Calculated properties

Calculations on Au-site Ga (GaAu) in purple plague (AuAl2) [Fm-3m] with RPBE on r2SCAN geometries (remark: not checked against measurements) yield a solution energy (against bulk Ga and bulk Au) of 1.45 eV.
With DD-PBE0, we obtain for V_O defect in amorphous In-Zn oxide, In/Zn = 2/1 (remark: a learned potential made the glass; not checked against measurements; some of its traps are shallow in r2SCAN, and may ionise in a larger cell; leaves out sites that trap nothing; at some sites another trap is over 1 eV lower) a standard deviation over sites of the transition level (+2/0) of 0.30 eV and a standard deviation over sites of the transition level (+2/0, after any downhill hop at each charge) of 0.28 eV.
Calculations on the gas-phase protolysis SiH(OCH3)3 + H2 → SiH2(OCH3)2 + CH3OH with ωB97M-V//ωB97X-D3(BJ) yield a reaction enthalpy at 298 K of 112.1 kJ/mol, a Gibbs energy of reaction at 100 °C and 1 bar of 97.3 kJ/mol, a Gibbs energy of reaction at 200 °C and 1 bar of 93.0 kJ/mol, a Gibbs energy of reaction at 300 °C and 1 bar of 88.9 kJ/mol and a Gibbs energy of reaction at 400 °C and 1 bar of 84.9 kJ/mol.
With HSE06 on r2SCAN geometries, we obtain for an O atom (bonded to 1 In, 2 Ga and 1 Zn; 2.82 Å from the defect) at interstitial H (charge -1; as a hydroxyl; nearest metals Ga at 2.3 Å, Zn at 2.5 Å, Zn at 3.0 Å, In at 3.2 Å and Zn at 3.4 Å) in amorphous multicomponent oxide with In, Ga and Zn cations in a mole ratio of 1:3:2 (remark: such values missed their lab check; a learned potential made the glass; metals trap two of the electrons, and in HSE06 such forms are almost never as stable as charge +1; the sign means little, as η is near 1) a quadrupole coupling C_Q of ¹⁷O of 3.39 MHz.
Calculations on the band of the free N-H stretch of hydrogen-bonded NH2 bonded to Si (one mode per cell) at the reacting site before the step N-HfCl(NH2)2* + NH3 → N-Hf(NH2)3* + HCl (earlier: HfCl4 binds at N-H and loses Cl as HCl, then NH3 replaces the grafted group's Cl with NH2, releasing HCl (twice)) on NH2/NH-terminated β-Si3N4(0001) (6.0 NH2 nm⁻², 6.0 NH nm⁻²) (1.5 nm² cell) with rev-vdW-DF2 (remark: such values missed their lab check in r2SCAN+rVV10) yield a harmonic wavenumber of 3444 cm-1.
With r2SCAN meta-GGA, we obtain for C on N's site next to Si on B's site in BN [F-43m] (in its lowest form at each charge) (remark: one charge would lose its carrier to a band; not checked against measurements) a transition level above valence band (+1/0) of -0.29 eV, a pressure coefficient of the transition level's height above the valence band (+1/0) of 0 meV/GPa and a pressure coefficient of the transition level's depth below the conduction band (+1/0) of 3 meV/GPa.
With LC-ωPBE-D3(BJ)/SMD//B3LYP-D4, we obtain for the Si-O bond-breaking step in wet etching of Sn silicate by aqueous HF (cluster model Si(OH)3-OSn(OH)3) (3 further explicit waters, etchant at 1 mol/L, associative path) (remark: this method missed its lab check; includes the metal's uptake of water; the metal may hold too few waters; forms with a further bridge, which can be much lower, were left out) a Gibbs energy of the product complex relative to the separated reactants (25 °C) of -35.6 kJ/mol.
With r2SCAN meta-GGA, we obtain for an ordered substitutional alloy with Si occupying 1/8 of the As sites in gallium arsenide (GaAs) [F-43m] (neutral Ga8As7Si cell of symmetry F-43m, in shear on (111) along [11-2], other stresses relaxed) a distance between the Ga-As neighbours that the load stretches most (at 17.5% shear strain) of 2.503 Å, a distance between the Ga-As neighbours that the load stretches most (at 21% shear strain) of 2.512 Å, a distance between the Ga-As neighbours that the load stretches most (at 24.5% shear strain) of 2.523 Å, a distance between the Ga-As neighbours that the load stretches most (at 28% shear strain) of 2.536 Å, a distance between the Ga-As neighbours that the load stretches most (at 31.5% shear strain) of 2.551 Å and a distance between the Ga-As neighbours that the load stretches most (at 35% shear strain) of 2.571 Å.